Crystal	Space group	Theory	Volume [Å³ per atom]
RbTaSe3	P63mc	HSEsol	28.7
PbZnIn2Se4	Cmc21	r²SCAN+rVV10	26.6
Ca2ReGeC	Pnma	PBE	23.3
TiMn2Rh4Sb3	Imm2	r²SCAN+rVV10	17.4